Q: What does hybrid DFT (HSE06) give for LiMnBi (P4/nmm, No. 129) (remark: not the ground state)?
A: The net spin moment is 1.65 Bohr magnetons per atom.